Computed values

We ran PBEsol ΔSCF on r2SCAN+rVV10 geometries on a C atom (in C5H5; bonded to H and 2 C, and to W of the surface; C-C 1.47 to 1.48 Å, C-surface W 2.37 Å; one of 2 alike) of the adsorbed product of the step RuCp2 → Ru(C5H5)* + C5H5* on bare W(110) surface (adsorbate coverage of 0.88 per nm²) (remark: its lab check passed, but had no case like this; the product may have lower forms) and found that its C 1s XPS peak position on a Fermi-referenced binding-energy scale calibrated with one measured line is 284.32 eV.
We ran B2GP-PLYP-D3(BJ)//ωB97X-D3(BJ) on the gas-phase ion-pair formation e⁻ + Ru(allyl)I → RuI⁻ + allyl⁺ + e⁻ (remark: not checked against measurements) and found that its thermochemical onset at 0 K is 9.70 eV.
We ran r2SCAN with a full core hole on an O atom (neighbours Ga at 1.81 Å (which has 4 O), Ga at 1.85 Å (4 O), Zn at 2.13 Å (4 O), In at 2.35 Å (6 O); 3.1 Å from the defect) at an O vacancy (charge +2; the missing O was bonded to 1 In, 1 Ga and 2 Zn; nearest metals Zn at 2.3 Å, Zn at 2.3 Å, Ga at 2.9 Å, Ga at 3.2 Å and In at 3.7 Å) in In-Ga-Zn oxide (amorphous, 4:2:3 metal atomic ratio) (remark: such values missed their lab check; a learned potential made the glass; includes a lasting rearrangement of the glass) and found that its shift in the O K-edge absorption threshold with respect to the same atom without the defect is 0.16 eV and its O K-edge XAS spectral centroid relative to that of the same atom in the absence of the defect is -0.07 eV.
When the reaction 3/2 Rh(s) + O3(g) → 3/2 RhO2(s) is calculated with optB88-vdW//rev-vdW-DF2 (remark: not checked against measurements), the reaction energy from total electronic energies is -5.94 eV, the Gibbs reaction energy at 200 °C, all gases at 1 bar each is -4.82 eV, the Gibbs reaction energy at 300 °C, all gases at 1 bar each is -4.60 eV and the Gibbs reaction energy at 400 °C, all gases at 1 bar each is -4.38 eV.
When the reaction N (adatom) + As (top layer) → N (top layer) + As (adatom) (an adatom's exchange into the top layer) on clean Si(001)-2×1, with its top layer of As (2.36 nm² cell) is calculated with rev-vdW-DF2//r2SCAN+rVV10 (remark: not checked against measurements), the E_rxn is -1.10 eV.
When an unsupported (100) film with a thickness of 1.24 nm, made of cobalt disilicide (space group Fm-3m, No. 225) (9 atomic layers, Si-terminated on both sides, ordered Cl adlayer of 7.1 atoms/nm² on the top surface, T = 300 K, transport along [001]) is calculated with r²SCAN (remark: not checked against measurements), the Sharvin conductance per width G_Sh/W at a Fermi-level offset of -0.2 eV is 12.7 G₀/nm, the Sharvin conductance per width G_Sh/W at a Fermi-level offset of -0.1 eV is 12.2 G₀/nm, the Sharvin conductance per width G_Sh/W at a Fermi-level offset of +0.1 eV is 12.1 G₀/nm and the Sharvin conductance per width G_Sh/W at a Fermi-level offset of +0.2 eV is 11.0 G₀/nm.
We ran CCSD(T)//PBE0-D3(BJ) on the gas-phase reaction CH3NHCN → CH2NCN + H2 (remark: the same calculation in ωB97M-V missed its lab check on main-group barriers) and found that its activation enthalpy at 298 K (one step) is 399.3 kJ mol⁻¹.
We ran binary-encounter-Bethe (BEB) theory on Hartree-Fock orbitals with an ωB97M-V threshold on gaseous BiS (name: bismuth monosulfide) (remark: not checked against measurements) and found that its total ionization cross section at an incident electron energy of 8 eV is 0.0254 Å², its total ionization cross section at an incident electron energy of 10 eV is 0.589 Å², its total ionization cross section at an incident electron energy of 12 eV is 1.64 Å², its total ionization cross section at an incident electron energy of 15 eV is 3.45 Å², its total ionization cross section at an incident electron energy of 20 eV is 5.59 Å² and its total ionization cross section at an incident electron energy of 30 eV is 7.89 Å².